{"formula": "ZrAu2", "case": "(110) film, about 10 Å thick, with Cd for the outermost Au", "xc": "DFT-r2SCAN", "electronic density of states near the Fermi level (within about 0.2 eV) [states/eV per atom]": 0.802}